DFT results

## CdZnS2 (space group P-4m2), +2% uniaxial strain along [110], other dimensions held
Stillinger-Weber (force field) results
energy relative to the unstrained cell: 3.072 meV/atom
uniaxial stress, positive in tension: 2.183 GPa

## K2Ge2Se5 (space group #11), [001]–[010] shear strain: +2.25%
PET-OMat-S (machine-learned potential) results
remark: doubtful
energy relative to the unstrained cell: 0.116 meV/atom
shear stress: 0.059 GPa